Compound & Symmetry & Functional & Result \\
\hline
FeNiPt & C2, monoclinic & DFT (r2SCAN) & average net Bader charge per Fe atom 0.71 e; average net Bader charge per Ni atom 0.09 e; average net Bader charge per Pt atom -0.80 e \\
C7H10N2O6 & C2/c, monoclinic & r²SCAN+rVV10 & average net Bader charge per C atom 1.03 e; average net Bader charge per H atom 0.30 e; average net Bader charge per O atom -1.25 e; average net Bader charge per N atom -1.33 e \\
TaCr3Al2C2 & P3m1, trigonal & DFT (r2SCAN) & average net Bader charge per Ta atom 0.91 e; average net Bader charge per Cr atom 0.65 e; average net Bader charge per Al atom 0.19 e; average net Bader charge per C atom -1.62 e \\
Fe3NiAl4 & P2/m, monoclinic & DFT (r2SCAN) & average net Bader charge per Fe atom -1.52 e; average net Bader charge per Ni atom -1.84 e; average net Bader charge per Al atom 1.60 e \\
Y2HfS5 & Pnma, orthorhombic & DFT (r2SCAN) & average net Bader charge per Y atom 2.03 e; average net Bader charge per Hf atom 2.25 e; average net Bader charge per S atom -1.26 e \\
Fr2CuAsCl6 & Fm-3m, cubic & r²SCAN+rVV10 & average net Bader charge per Fr atom 0.88 e; average net Bader charge per Cu atom 0.78 e; average net Bader charge per As atom 1.24 e; average net Bader charge per Cl atom -0.63 e \\
Cs2Gd2SeS3 & P3m1, trigonal & r²SCAN+rVV10 & average net Bader charge per Cs atom 0.78 e; average net Bader charge per Gd atom 1.93 e; average net Bader charge per Se atom -1.31 e; average net Bader charge per S atom -1.37 e \\
CaCuSi & Imm2 & DFT (r2SCAN) & average net Bader charge per Ca atom 1.35 e; average net Bader charge per Cu atom -0.49 e; average net Bader charge per Si atom -0.86 e \\